Computed values

NaLaRu2O6 (P4/mmm) / MACE-MPA-0 (machine-learned potential) / isotropic shear modulus μ (Hill approximation): 47.36 GPa / Hill-averaged Young's modulus: 130.2 GPa / elastic stiffness constant C11: 235.4 GPa / elastic stiffness constant C12: 126.6 GPa / elastic stiffness constant C13: 141.2 GPa / elastic stiffness constant C33: 268.3 GPa
Ti2PN (P4/mmm), P = 12 GPa / PBE / volume change: -5.938 %
GaB5N3P3 (P3m1) / rev-vdW-DF2 / theoretical density: 2.649 g/cm3 / mean distance to the closest neighbouring atom: 1.751 Å / a-axis length: 3.032 Å / cell parameter along the c axis: 20.36 Å / mean Ga-site bond distance (CN = 3): 1.751 Å
Pt4GeSi3 (Pm), -2% strain applied along the [100] axis / PBEsol / computed band gap: 0.00 eV
Cs2Pb2Br3I3 (Cmmm), (010)-plane biaxial strain: -0.75% / PBEsol / mean atomic volume: 44.3 Å³/atom
RbCaInP2 (P-4m2), (001)-plane biaxial strain: -2.4% / MACE-MPA-0 (machine-learned potential) / lowest Γ-point phonon frequency excluding acoustic modes (imaginary reported as negative): 54.26 cm^-1
Bi2Sb2Se3Te3 (R3m), -2% strain applied along the [1-100] axis / PBE+D3 (remark: doubtful: the gap is so narrow that the bands may be inverted) / hole effective mass (harmonic mean over directions): 0.202 m_0
Y2InN3 (P-3m1) / PBE+D3(BJ)-ATM (remark: without LO-TO splitting) / maximum zone-center phonon frequency (no LO-TO splitting): 560 cm^-1